According to r2SCAN, a bismuth-on-tellurium substitution (BiTe) (site 3 of 3) in BaAg₂SiSTe₃ [P1] (dopant: Bi, 16.7%) has a lattice constant a of 6.559 Å, a lattice constant b of 6.877 Å, a lattice constant c of 7.070 Å, a mean distance from the doped site to its 3 nearest neighbours of 2.821 Å and a change in volume per atom of 0.436 %. At the r2SCAN level, a gold-on-ruthenium substitution (AuRu) in CaRu₂Zn₂B [P4/mmm] (1/8 substitution) shows a lattice constant a of 4.191 Å, a lattice constant c of 5.443 Å, a mean distance from the doped site to its 2 nearest neighbours of 2.177 Å and a change in volume per atom of 1.071 %. According to r2SCAN, TaCoCuAl [P4mm] has a lattice constant a of 2.816 Å, a lattice constant c of 6.620 Å, a density of 10.45 g/cm³, a mean distance to the nearest neighbour of 2.508 Å and a shortest distance between two atoms of 2.431 Å. According to r2SCAN, a manganese-on-tantalum substitution (Mn_{Ta}) (site 3 of 4) in Ta₄V₂C₃ [P3m1] (1/16 substitution) has a lattice constant a of 3.038 Å, a lattice constant c of 14.34 Å, a mean distance from the doped site to its 3 nearest neighbours of 2.098 Å and a change in volume per atom of -1.009 %. At the r2SCAN level, a magnesium-on-palladium substitution (MgPd) in TaPd [P4/nmm] (1/16 substitution) shows a lattice constant a of 3.290 Å, a lattice constant c of 6.092 Å, a mean distance from the doped site to its 14 nearest neighbours of 2.955 Å and a change in volume per atom of 0.555 %. At the HSE06 level, MgSiO₃ post-perovskite shows a lattice constant a of 2.679 Å, a lattice constant b of 9.081 Å, a lattice constant c of 6.642 Å, a density of 4.127 g/cm³, a mean distance to the nearest neighbour of 1.840 Å and a mean distance from Si to its 6 nearest neighbours of 1.795 Å. As measured, MgSiO3 (orthopyroxene, Pbca) has a density of 3.198 g/cm³. At the r2SCAN+rVV10 level, a cobalt-on-vanadium substitution (Co_{V}) in TiVCl₆ [C2/m] (1/4 substitution) shows a lattice constant a of 6.114 Å, a lattice constant b of 10.60 Å, a lattice constant c of 5.868 Å, a mean distance from the doped site to its 6 nearest neighbours of 2.409 Å and a change in volume per atom of -0.338 %. At the r2SCAN level, a lead-on-bismuth substitution (PbBi) in Zr₆CuBi₂ [P-62m] (dopant: Pb, 16.7%) shows a lattice constant a of 7.827 Å, a lattice constant c of 3.804 Å, a mean distance from the doped site to its 9 nearest neighbours of 3.056 Å and a change in volume per atom of -0.098 %. According to r2SCAN, Hf₄Nb₃C₇ [C2/m] has a lattice constant a of 10.72 Å, a lattice constant b of 3.223 Å, a lattice constant c of 9.671 Å, a density of 10.76 g/cm³, a mean distance to the nearest neighbour of 2.267 Å and a β of the conventional cell of 95.81 °. According to r2SCAN, Bi substituting for As (4-fold site) in La2Pd4As3Te [P-4m2] (16.7% Bi) has a lattice constant a of 4.499 Å, a lattice constant c of 10.58 Å, a mean distance from the doped site to its 4 nearest neighbours of 2.859 Å and a change in volume per atom of 3.188 %. At the r2SCAN level, a molybdenum-on-palladium substitution (MoPd) in CsCl-type PdAl (1/16 substitution) shows a lattice constant a of 3.055 Å, a mean distance from the doped site to its 8 nearest neighbours of 2.637 Å and a change in volume per atom of 0.327 %. According to r2SCAN, MnFe₂Ni₂ [P4/mmm] has a lattice constant a of 2.608 Å, a lattice constant c of 17.36 Å, a density of 7.986 g/cm³, a mean distance to the nearest neighbour of 2.510 Å and a shortest distance between two atoms of 2.491 Å. At the r2SCAN level, a cadmium-on-zinc substitution (CdZn) (site 1 of 3) in HgZn₂O₃ [Fdd2] (1/8 substitution) shows a lattice constant a of 6.852 Å, a lattice constant b of 20.81 Å, a lattice constant c of 9.283 Å, a mean distance from the doped site to its 4 nearest neighbours of 2.201 Å and a change in volume per atom of 2.651 %. At the HSE06 level, ordered Cd₀.₅Zn₀.₅S₀.₇₅Se₀.₂₅ [R3m] shows a lattice constant a of 4.041 Å, a lattice constant c of 39.85 Å, a density of 4.690 g/cm³, a mean distance to the nearest neighbour of 2.446 Å and a shortest distance between two atoms of 2.339 Å. According to r2SCAN, Pd16Se7 [I-43m] has a lattice constant a of 9.256 Å. According to r2SCAN, an iron-on-palladium substitution (FePd) in SrPd₃CuB [P6/mmm] (1/18 substitution) has a lattice constant a of 5.558 Å, a lattice constant c of 7.184 Å, a mean distance from the doped site to its 2 nearest neighbours of 2.093 Å and a change in volume per atom of -0.493 %. According to r2SCAN, an indium-on-platinum substitution (InPt) in PtTe₂ [P-3m1] (1/9 substitution) has a lattice constant a of 4.045 Å and a mean distance from the doped site to its 6 nearest neighbours of 2.902 Å. At the r2SCAN level, Sr₂Au₂Sn [C2/m] shows a lattice constant a of 7.955 Å, a lattice constant b of 9.124 Å, a lattice constant c of 4.689 Å, a density of 8.319 g/cm³, a mean distance to the nearest neighbour of 3.013 Å and a mean distance from Sr to its 15 nearest neighbours of 3.618 Å. At the r2SCAN level, a copper-on-silver substitution (CuAg) in SrScAgTe₃ [P2₁/m] (1/4 substitution) shows a lattice constant a of 8.700 Å, a lattice constant b of 4.314 Å, a lattice constant c of 9.838 Å, a mean distance from the doped site to its 6 nearest neighbours of 2.761 Å and a change in volume per atom of -0.673 %. According to r2SCAN, a titanium-on-cobalt substitution (TiCo) in Heusler MnCo₂Sn (1/16 substitution) has a lattice constant a of 5.994 Å, a mean distance from the doped site to its 8 nearest neighbours of 2.693 Å and a change in volume per atom of 2.208 %. According to r2SCAN, a gallium-on-silicon substitution (GaSi) (site 1 of 7) in GeSi₅ [Pmm2] (1/40 substitution) has a lattice constant a of 3.868 Å, a lattice constant b of 11.65 Å, a lattice constant c of 5.484 Å, a mean distance from the doped site to its 4 nearest neighbours of 2.396 Å and a change in volume per atom of 0.256 %. According to r2SCAN, Ca₆Pd₂Ge [P-62m] has a lattice constant a of 7.829 Å, a lattice constant c of 4.676 Å, a density of 3.518 g/cm³, a mean distance to the nearest neighbour of 3.046 Å and a shortest distance between two atoms of 2.941 Å. At the r2SCAN level, a zinc-on-aluminum substitution (Zn_{Al}) in Zr₂V₃Al [R-3m] (1/4 substitution) shows a lattice constant a of 5.084 Å, a lattice constant c of 13.51 Å, a mean distance from the doped site to its 12 nearest neighbours of 2.835 Å and a change in volume per atom of -0.512 %. According to r2SCAN, chalcopyrite AgGaTe₂ (remark: doubtful: the k-mesh, or the interpolation on it, may be too coarse) has a lattice constant a of 6.399 Å and a lattice constant c of 12.02 Å. When it is measured, a = 6.301, c = 11.96 Å (chalcopyrite, 298 K). According to PBEsol, a calcium-on-barium substitution (CaBa) (10-fold site) in Ba₃Cr₂O₈ [R-3m] (1/6 substitution) has a lattice constant a of 5.644 Å, a lattice constant c of 20.88 Å, a mean distance from the doped site to its 10 nearest neighbours of 2.763 Å and a change in volume per atom of -3.045 %. At the r2SCAN level, a germanium-on-arsenic substitution (GeAs) in SC16 GaAs [Pa-3] (1/16 substitution) shows a lattice constant a of 6.955 Å, a mean distance from the doped site to its 4 nearest neighbours of 2.463 Å and a change in volume per atom of -0.315 %. At the r2SCAN level, a tin-on-indium substitution (SnIn) in In₂GeSiO₇ [Cm] (1/6 substitution) shows a lattice constant a of 6.771 Å, a lattice constant b of 8.716 Å, a lattice constant c of 4.814 Å, a mean distance from the doped site to its 6 nearest neighbours of 2.087 Å and a change in volume per atom of 0.956 %. According to r2SCAN, Sc₃Co₂Pd [P4/mmm] has a lattice constant a of 3.196 Å and a lattice constant c of 9.594 Å. According to r2SCAN, TiIr₂Ga [I4/mmm] has a lattice constant a of 4.077 Å and a lattice constant c of 6.884 Å. According to r2SCAN, Ti3Mo2Cu [P4/mmm] has a lattice constant a of 3.178 Å and a lattice constant c of 9.136 Å. According to HSE06, a nickel-on-tungsten substitution (NiW) in tetragonal BaWO₄ (1/8 substitution) has a lattice constant a of 5.643 Å, a lattice constant c of 12.79 Å, a mean distance from the doped site to its 4 nearest neighbours of 1.722 Å and a change in volume per atom of 0.058 %. According to r2SCAN, V₁₂AuGa₃ [Pmmm] has a lattice constant a of 4.765 Å, a lattice constant b of 4.783 Å and a lattice constant c of 9.557 Å.